Within r²SCAN + Boltzmann transport, bare, flat fcc Cu(100) surface (simulation cell covering 102 Å² of surface) (remark: this method missed its lab check) is found to have a diffusivity of surface scattering, 1 - p (0 if perfectly specular) of 0.006, a surface-scattering contribution to the resistivity–thickness product per surface, thick-film limit of 0.07 μΩ cm nm, a non-specularity 1 − p of electron scattering, unrelaxed geometry (0 if specular) of 0.005 and a (ρ_film − ρ_0)·t/2 for a thick film with two identical, totally diffuse surfaces of 11.41 μΩ cm nm.
HfCl4 adsorbed on a full inhibitor layer of aniline (bound by aniline + OH* → C6H6N* + H2O; 4.2 per nm²) on amorphous HfO2 with 6.7 OH per nm² (1.19 nm² cell, gas at 10 Pa) was studied in transition-state theory on optB88-vdW//r²SCAN+rVV10 (remark: not checked against measurements; one patch of a glass that a learned potential made; with estimated vibrations), where its log10 θ_eq of the intact molecule at 250 °C, neglecting reactions equals -8.5.
Within ωB97M-V/C-PCM//B3LYP-D4, Mo-O bond breaking by HCl(aq) in MoO3 modeled as a MoO2(OH)-OMoO2OH cluster (1 M pre-complexed etchant, +3 explicit H2O, new metal-ligand bond forms first) (remark: this method missed its lab check; includes the metal's uptake of water; the metal may hold too few waters; forms with a further bridge, which can be much lower, were left out) is found to have a Gibbs free energy of association of the separated reactants into the reactant complex at 25 °C of 9.8 kJ mol⁻¹, a relative Gibbs energy of TS1 (Mo-Cl formation, 25 °C, separated reactants taken as zero) of 9.7 kJ mol⁻¹, a Gibbs free energy of the first intermediate (bond intact, new non-water ligand on the metal) relative to the separated reactants at 25 °C of -41.2 kJ mol⁻¹, a relative free energy of the second transition structure (H transfer) at 25 °C, with the sum of the isolated reactants set to zero of 13.1 kJ mol⁻¹, a ΔG of the second intermediate vs. separated reactants (bond intact, new ligand other than H2O on the metal, 25 °C) of 9.8 kJ mol⁻¹ and a Gibbs free energy change from the isolated reactants to transition state 3 (molybdenum–oxygen bond scission) at 25 °C of 62.8 kJ mol⁻¹.
gaseous InEt2(hmds)⁻ (doublet, anion of: (bis(trimethylsilyl)amido)diethylindium (INCA-1)) was studied in ωB97X-D3(BJ), where its Hirshfeld charge on In equals 0.28 e, its Hirshfeld charge on each ethyl group equals -0.33 e, its Hirshfeld charge on the bis(trimethylsilyl)amido ligand equals -0.63 e, its integrated spin density on the In atom (Hirshfeld partitioning) equals 0.62, its Hirshfeld spin population on each ethyl ligand equals 0.12 and its Hirshfeld spin population on the bis(trimethylsilyl)amido ligand equals 0.15.
An ordered monolayer of the thiol C11H22S (R-SH → RS* + H*, R = undec-10-enyl, H* on a surface anion) on pristine (101) face of TiO2 in the anatase structure (molecular coverage 3.45 nm⁻², 2 per periodic cell) was studied in BEEF-vdW on rev-vdW-DF2 geometries (remark: not checked against measurements; protons moved, so the layer isn't quite the equation's product), where its ΔE_rxn per molecule (vs uncoated surface + gas, negative if favourable) equals -1.16 eV.
A surface Al atom (bonded to 6 Al, and to Cl of the adsorbate; 0.4 Å above the adsorbate-free surface's top heavy atom) beside reacted HCl (split into Cl (on Al) and H (on Al)) on clean Al(111) surface (0.91 nm⁻² coverage) was studied in r²SCAN on r²SCAN+rVV10 geometries (remark: other products may be lower), where its ground-state q_Bader(Al) equals 0.83 e and its final-state partial charge on Al from Bader analysis, including the charge of the core hole equals -0.38 e.
AB-type thermal ALD of NiSi on the Ni/Si-terminated (111) face of NiSi (A = CpNi(allyl), B = SiH3Cl) (doses: 10 Pa for 2 s then 100 Pa for 10 s, with 5 s purges) was studied in a mean-field microkinetic model on r²SCAN+rVV10//rev-vdW-DF2 (worse than guessing on published processes) (remark: this model missed its lab check; the model has no sink for the precursor's carbon, so any that stays limits growth; no growth of NiSi, with solid C favoured; that may be false, as this functional puts deposition too far uphill), where its net per-cycle Ni growth at 100 °C equals 0.00 atoms/nm², its net per-cycle Si growth at 100 °C equals 0.00 atoms/nm², its net per-cycle Ni growth at 400 °C equals 0.00 atoms/nm² and its net per-cycle Si growth at 400 °C equals 0.00 atoms/nm².
Within RPBE on r²SCAN geometries, vacancy-mediated nickel diffusion in cubic C1 Ta1 in Fm-3m, cubic (substitutional on the C site, paired with V_C) (remark: the same calculation in r2SCAN missed its lab check) is found to have an extrinsic diffusion activation energy (fixed vacancy concentration) of 2.46 eV.
Within r2SCAN, an O atom (bonded to 3 In and 1 Zn; 2.79 Å from the defect) at an O vacancy (charge +2; the missing O was bonded to 3 In and 1 Zn; nearest metals Zn at 2.5 Å, In at 2.6 Å, In at 2.7 Å, In at 2.7 Å and In at 3.0 Å) in amorphous ternary oxide containing indium and zinc in a mole ratio of 5 to 1 (remark: not checked against measurements; a learned potential made the glass; without the cell's charged background, about 0.2 eV higher per unit of positive charge; with the core hole its sign may differ) is found to have an initial-state ΔBE(O 1s) vs. the O mean in the defect-free film of 0.53 eV and an initial-state contribution to the O 1s binding energy shift, referenced to the same atom with no defect present of 0.42 eV.
Within r2SCAN, interstitial H near the Si3N4/GaN interfaces on both polar faces (in amorphous Si3N4, 0.9 Å from interface 2 with N-face GaN(000-1), bonded to 1 N in charge state +1 and to 1 Si in charge state -1) (remark: one site in one model; a metastable level in HSE06; the same calculation in HSE06 missed its lab check) is found to have a Fermi level position above the GaN VBM where the stable charge state changes between 0 and -1 of 0.78 eV.
Within HSE06 ΔSCF on r²SCAN+rVV10 geometries, a Si atom (in C2H6ClSi; bonded to 2 C and Cl, and to Si of the surface) of reacted SiMe2Cl2 (split into C2H6ClSi (on Si) and Cl (on Si)) on pristine p(2×2)-reconstructed Si(100) with buckled dimers (0.85 nm⁻² coverage) (remark: not checked against measurements; other products may be lower) is found to have a core-level Si 2p3/2 binding-energy shift (relative to Si bonded to 2 C and 2 Cl in gaseous SiMe2Cl2) of -2.29 eV.
Within HISS, low-density amorphous InGaZnO4 (4.75 g/cm³) with an O vacancy (sample-averaged, Fermi level at the conduction band minimum (n-type limit), ½O2 reference) (remark: a learned potential made the glass; not checked against measurements) is found to have a formation energy E^f[X^q] of the lowest-energy site, q = +2 of 3.64 eV and a formation energy E^f[X^q] of the lowest-energy site, q = 0 of 2.74 eV.
Within TASK on r²SCAN+rVV10 geometries, a shorted capacitor of wurtzite AlN (0001) between O-ended RuO2(100) electrodes (8 cation planes thick, rutile RuO2 strained to fit the film, single domain) (remark: not checked against measurements; an electrode reconstructed; an interface reacted) is found to have an electric field across the film thickness (negative when opposing the polarisation) of -9.5 MV/cm.
A complex of silicon-site arsenic and a hydrogen interstitial defect in α-quartz SiO2 in P3221, trigonal (charge 0, C1 symmetry, local vibrational mode: the 3rd highest of 4, in a phonon gap) was studied in PBEsol at r²SCAN's lattice (remark: its lab check passed, but had no case like this), where its vibrational frequency in the harmonic approximation equals 912 cm⁻¹.
Within HSE06, Sn_In-H complex near the a-HfO2/a-In3GaZn2O8 interface (1.5 Å deep in a-In3GaZn2O8, measured from interface 1) (remark: one site in one model) is found to have a net spin magnetic moment in charge state +2 of 0.00 Bohr magnetons.
Within r²SCAN+rVV10, Sc dopant on the Al sublattice at the (21-30)-plane 180° domain wall in wurtzite AlN (IDB* model, kink interval 2½ cells, step mechanism: kink motion, charge: 0, wall area per defect: 123 Å²) (remark: not checked against measurements) is found to have a migration barrier for the domain-wall step through the defect, easier direction of 1.288 eV, a ΔE‡ of the domain-wall step through the defect, harder direction of 1.297 eV, a highest overall energy barrier for domain-wall motion past the defect in the easier direction of 1.618 eV, a largest overall uphill energy for the domain wall to get past the defect, harder of the two directions of 1.685 eV and a domain-wall motion barrier without the defect, for the same wall area of 1.518 eV.
Within rev-vdW-DF2, the decomposition of adsorbed Al(acac) to adsorbed Al and adsorbed acac on the (10-11) surface of ruthenium (acac: acetylacetonate) (remark: this method missed its lab check; the barrier may be too low, as DFT didn't follow the whole path) is found to have an activation barrier relative to the adsorbed reactant of 1.35 eV.
Within DD-r²SCAN, N on O's site next to a vacancy of O in beta-Ga2O3 in C2/m (in its lowest form at each charge) (remark: its two charges lie on unlike sites or axes; not checked against measurements) is found to have a (+2/+1) thermodynamic transition level above the valence band edge of 2.28 eV, a pressure coefficient of the energy separation from the VBM up to the (+2/+1) level of 2 meV/GPa and a d[E_C − ε(+2/+1)]/dP of 43 meV/GPa.
Within harmonic transition-state theory on rev-vdW-DF2, the dissociation of adsorbed HCOOH into adsorbed CHOH and O on Mo(110) with 2.3 preadsorbed Cp ligands per nm² (supercell area of 1.75 nm²) (remark: this method missed its lab check on clean surfaces' barriers; the barrier may be too high, as the path starts above the reactants' lowest state) is found to have a lg(k_fwd/s⁻¹) at 200 °C of 8.3, a lg(k_fwd/s⁻¹) at 300 °C of 9.1, a lg(k_fwd/s⁻¹) at 400 °C of 9.7 and a log10 k_b (s⁻¹ per site, unit coverages) at 300 °C of -2.6.
Within ωB97M-V//PBE0-D3(BJ), the gas-phase reaction NiCl2 + H2 → NiHCl + HCl (remark: not checked against measurements; the program warned about an electronic state) is found to have a ΔH(298 K) of reaction of 133.0 kJ mol⁻¹, a ΔG_r at 298 K and 1 bar of 121 kJ mol⁻¹, a ΔG_r at 500 K and 1 bar of 112 kJ mol⁻¹ and a ΔG_r at 700 K and 1 bar of 104 kJ mol⁻¹.
Within PBEsol, a 6-atom Au cluster on monolayer WS2 (unreacted with the surface) (remark: the same calculation in r2SCAN+rVV10 missed its lab check; the flat form isn't level) is found to have an energy of the heaped or upright form less the flat-lying form of -0.38 eV.
Within LDA on r²SCAN+rVV10 geometries, a free-standing (001) film of 4 cation layers cut from tetragonal (P42/nmc) ZrO2 (indexed on a 3.6 × 3.6 × 5.2 Å cell, with 2 H2O taken up on each face per 26 Å² cell) (remark: not checked against measurements) is found to have a total energy of the corresponding bulk phase relative to the bulk m-phase (P21/c) of 54.7 meV per cation.
a single gas-phase pair of neutral Be and Os atoms (ΔE = E_pair − ΣE_atom, lowest electronic state identified) was studied in scalar-relativistic r²SCAN (remark: not checked against measurements), where its interatomic potential energy U(r) at r = 0.15 Å equals 8885.9 eV, its interatomic potential energy U(r) at r = 0.2 Å equals 4894.1 eV, its interatomic potential energy U(r) at r = 0.25 Å equals 2979.8 eV, its interatomic potential energy U(r) at r = 0.3 Å equals 1949.1 eV, its interatomic potential energy U(r) at r = 0.35 Å equals 1328.1 eV and its interatomic potential energy U(r) at r = 0.4 Å equals 927.2 eV.
the ALD surface step Al(N(CH3)2)Cl2* → AlCl2* + N(CH3)2* on the Al/Ir-terminated IrAl(110) slab was studied in RPBE//rev-vdW-DF2, where its activation barrier relative to the adsorbed reactant equals 1.01 eV and its TS energy vs. gas-phase reactant equals -0.19 eV.
Within r²SCAN+rVV10//rev-vdW-DF2, the reaction Rh(acac)3(g) + 9 Zn(C2H5)2(g) → Rh(s) + 9 Zn(g) + 45/2 C2H4(g) + 6 CO(g) + 21/2 H2(g) (acac: acetylacetonate) (remark: this method missed its lab check, putting depositions too far uphill) is found to have a ΔE_rxn (electronic) of 35.74 eV, a reaction free energy ΔG(T = 200 °C, p_i = 1 bar for each gas) of 7.78 eV, a reaction free energy ΔG(T = 300 °C, p_i = 1 bar for each gas) of 2.72 eV and a reaction free energy ΔG(T = 400 °C, p_i = 1 bar for each gas) of -2.31 eV.
A metal with a share of the trapped electrons at an O vacancy (charge 0) in amorphous mixed oxide of indium, gallium and zinc in the atomic proportions 2:1:1 was studied in HSE06 on r²SCAN geometries (remark: such values missed their lab check; a learned potential made the glass; some sites may ionize in a larger cell), where its mean absolute ⁶⁷Zn quadrupolar coupling constant C_Q over 5 sites where that atom is Zn equals 24.5 MHz, its minimum magnitude of the ⁶⁷Zn quadrupolar coupling constant C_Q over 5 sites where that atom is Zn equals 16.1 MHz, its largest absolute ⁶⁷Zn quadrupole coupling constant C_Q among 5 sites occupied by Zn equals 45.9 MHz, its spread (1 s.d.) in the absolute value of the nuclear quadrupole coupling constant C_Q of ⁶⁷Zn among 5 sites where the atom is zinc equals 12.5 MHz, its site-averaged magnitude of the ⁷¹Ga NMR quadrupolar coupling C_Q (16 such Ga sites) equals 19.3 MHz and its magnitude of the weakest ⁷¹Ga NMR quadrupolar coupling C_Q among 16 such Ga sites equals 12.0 MHz.
layered hexagonal phase of AlN with a lanthanum cation fraction of 8.33%, constrained to stay flat (in-plane cell vectors of the wurtzite phase's (0001) plane scaled by 0% biaxial strain, one special quasi-random Al44La4N48 cell) was studied in HSE06 on r²SCAN+rVV10 geometries (remark: this method missed its lab check), where its theoretical band gap E_g (counting any defect levels) equals 3.7 eV.
Within r²SCAN+rVV10, a RuAl/Hf0.5Zr0.5O2/RuAl capacitor (polar Pca2_1 (001) film, (110) electrodes, short-circuited) (t_FE = 6 cation layers, ordered alloy, RuAl (CsCl type) strained to match the FE, single domain, abrupt electrode/FE interfaces, P = 0 for cubic fluorite) (remark: the same calculation in HSE06 missed its lab check; the film is so thin that its interfaces distort its middle) is found to have an E_C − E_F at the interface that the polarisation points away from of 1.62 eV, an n-type SBH (polarization into the interface) of 1.52 eV, a hole Schottky barrier height with polarization pointing away from the interface of 2.98 eV and a φ_Bp at the interface where P points from the film into the electrode of 3.08 eV.
Within r²SCAN+rVV10, orthorhombic antipolar HfO2 (space group No. 61, Pbca) containing uncompensated oxygen vacancies on 3.12% of the O sublattice (pseudomorphic to the polar phase's (111) plane biaxially strained by -2%, adopting its own minimum-energy orientation, Hf32O62 cell) (remark: not checked against measurements) is found to have a theoretical band gap E_g (counting any defect levels) of 1.8 eV.
Within B2GP-PLYP-D3(BJ)//ωB97X-D3(BJ), gaseous W(CO)(PH3)⁺ (sextet, cation of: carbonyl(phosphine)tungsten) (remark: the doublet is spin-contaminated, so the true gap may differ much) is found to have an E_el(doublet) − E_el(sextet) of 0.59 eV.
Within r²SCAN-D4//ωB97X-D3(BJ), the gas-phase dissociation Mn(allyl)2 → Mn(allyl) + allyl (remark: not checked against measurements; a ground state's spin is unsure) is found to have a BDE at 0 K of 2.25 eV.
SiH3 on a clean germanium (100) surface, p(2×2) reconstruction with asymmetric (buckled) dimers (undissociated, 0.78 molecules/nm²) was studied in ωB97M-V//r²SCAN+rVV10 (remark: the same calculation in r2SCAN+rVV10 missed its lab check), where its electronic adsorption energy ΔE_ads, exothermic negative equals -2.52 eV.